Simulation summary

[HSE06] natrochalcite-type RbH₃Cu₂S₂O₁₀ (remark: not the ground state): theoretical band gap E_g = 3.8 eV
[LAK] Pd₂Se₃ [R-3m, no. 166]: theoretical band gap E_g = 0.0 eV